First-principles data

Formula, Symmetry, Method, Magnetic transition temperature from mean-field theory (MFT) [K], Curie-Weiss temperature θ_CW [K], Total magnon bandwidth W_mag [meV], Maximum spin wave speed c_max [km/s], Lowest spin-wave speed c_min [km/s]
TcCl2F2, Immm, r²SCAN+rVV10, 589, -629, 61, 28, 5.7